Computed values

Q: What does HSE06 on r2SCAN geometries give for a Ga atom (bonded to 4 O; 2.82 Å from the defect) at interstitial H (charge +1; as a hydroxyl; nearest metals Ga at 2.3 Å, Zn at 2.3 Å, Zn at 2.7 Å, Ga at 2.8 Å and In at 3.0 Å) in low-density amorphous structure of InGaZnO₄ at 5.53 grams per cubic centimetre (remark: such values missed their lab check; a learned potential made the glass)?
A: The quadrupole interaction constant C_Q of the ⁷¹Ga nucleus is 15.9 MHz.

Q: What does LAK on r2SCAN geometries give for a Ga atom (bonded to 4 O; 2.75 Å from the defect) at interstitial H (charge +1; as a hydroxyl; nearest metals Zn at 2.3 Å, Ga at 2.4 Å, Zn at 2.5 Å, Ga at 2.7 Å and Ga at 3.2 Å) in amorphous ternary oxide containing gallium and zinc in a mole ratio of 2 to 1 (remark: such values missed their lab check; a learned potential made the glass; includes a lasting rearrangement of the glass)?
A: The quadrupole interaction constant C_Q of the ⁷¹Ga nucleus is -17.2 MHz.

Task: estimate the HSE06 on r2SCAN geometries result for a Ga atom (bonded to 5 O at 1.90 to 2.00 Å) in amorphous ternary oxide containing indium and gallium in a mole ratio of 1 to 2 (quenched sample no. 3, free of defects) (remark: such values missed their lab check; a learned potential made the glass).
Answer: quadrupole interaction constant C_Q of the ⁷¹Ga nucleus 13.8 MHz

Q: What does r2SCAN give for a Ga atom (bonded to 5 O and 1 H; to 4 O without the defect; 1.81 Å from the defect) at interstitial H (charge -1; as H on metal; nearest metals Zn at 1.6 Å, Ga at 1.8 Å, Ga at 2.6 Å, Ga at 3.2 Å and In at 3.2 Å) in amorphous In-Ga-Zn oxide (In:Ga:Zn = 1:2:1) (remark: such values missed their lab check; a learned potential made the glass; usually not the lowest form at this charge; includes a lasting rearrangement of the glass; the sign means little, as η is near 1)?
A: The quadrupole interaction constant C_Q of the ⁷¹Ga nucleus is 11.2 MHz and the asymmetry parameter of the nuclear quadrupole interaction is 0.96.